Simulation summary

compound; case; theory; remark; desorption energy of the gaseous product [eV]
α-cristobalite SiO2(101) with 4.9 single silanols per nm²; "etch step (*O)TiF3 + HF(g) → *OH + TiF4(g) (HF breaking the last Ti-O back bond; once the site has reacted with 2 HF; Ti in place of the reacting Si atom; the site also has a dative bond to *OH), 1.63 nm² cell"; RPBE//r2SCAN+rVV10; "not checked against measurements; a better way to the gas may need less"; -0.35